Computed values

Li2CrAs2 (I-42d)
functional: GGA-PBE
density: 3.47 g/cm³
energy above competing phases: 140 meV/atom
cohesive energy: 2.99 eV/atom
states at Fermi level: 0.32 per eV per atom

CdCl2-type MnCl2
functional: HSE
computed band gap: 5.10 eV

hexagonal CeOs3B2 (P6/mmm, hexagonal), compare: mixture
functional: PBEsol against the same mixture
energy in PBEsol above the mixture of its competing phases: -5 meV per atom

orthorhombic Sr5Fe6O18 (Immm, orthorhombic)
functional: r²SCAN
volume: 11.3 Å³ per atom

Tl2SiCl6 (P-3m1)
functional: r²SCAN
electronic permittivity by r2SCAN: 3.77

tetragonal Ge2SiO6 (P42/mnm, tetragonal)
functional: HSE
computed band gap: 4.73 eV

Sr2CuTaO6 (I4/m)
functional: HSE
computed band gap: 2.51 eV

Tl2HfI6 (P-3)
functional: HSE
computed band gap: 2.68 eV

monoclinic Li4ZnIrO6 (C2, monoclinic)
functional: HSE
formation energy: -1.51 eV per atom

Ca2LaH7 (I4/mmm)
functional: r2SCANh
computed band gap: 1.67 eV

orthorhombic Cu2V2O7 (Fdd2, orthorhombic)
functional: r²SCAN
largest altermagnetic splitting: 0.11 eV
mean altermagnetic splitting: 0.015 eV
lead of the best altermagnetic order over the best other: 2.2 meV per magnetic atom

KBe2F5 (P-3)
functional: r²SCAN
formation energy: -3.38 eV per atom